DFT results

Formula  Space group  System  Method  Remark  Result  observed
PbGe2Si5  R3m  -  GFN1-xTB (tight binding)  -  incompressibility 62 GPa  -
TaAsO5  Pnma  +1.2% shear strain between [100] and [001]  DFT-PBE  -  E_strained − E_unstrained 0.254 meV/atom; stress in shear 0.451 GPa  -
BiKO2  R-3m, no. 166  -  HSE06@PBE  -  calculated direct band gap 2.844 eV  -
GaAlO3  Cm  +0.75% biaxial strain in the (001) plane  MACE-MPA-0 (machine-learned potential)  -  V/N 10 Å³ per atom  -
Sn2SeTe  -  freestanding sheet, biaxial in-plane strain ε = +3%  HSE06@PBE  -  calculated band gap E_g 1.3 eV  -
W2NbC2N  P3m1, no. 156  +3% (0001) biaxial strain, out-of-plane dimension fixed  WC  -  density of states within about 0.2 eV of the Fermi energy 0.243 states/eV per atom  -
Ni3Si  Pm-3m  -  DFT-PBEsol  -  Poisson's ratio (Hill) 0.289; aggregate compressional wave velocity V_P 6.999 km s⁻¹; isotropic aggregate V_S 3.809 km s⁻¹; Debye temperature (elastic) 579.4 K  -
Sn3S2Se4  -  sheet  DFT-HSE06  doubtful  E_vac − E_VBM 6.5 eV  -
AgPd2AuSb2  P3m1  -  DFT-PBE  -  density of states within about 0.2 eV of the Fermi energy 0.414 states/eV per atom  -
zincblende cadmium sulphide  F-43m, no. 216  -1.5% equibiaxial strain in (110)  PBEsol+D3  -  calculated band gap E_g 0.9 eV  unstrained CdS (zincblende, F-43m): band gap 2.4 eV (300 K, direct)
NbTaNa2O6  P4/mmm, no. 123  -2% equibiaxial strain in (001)  DFT-r2SCAN  -  calculated direct band gap 2.511 eV  -
AlGa2N3  Imm2, no. 44  -  PET-OMat-S (machine-learned potential)  -  V/N 11 Å³ per atom  -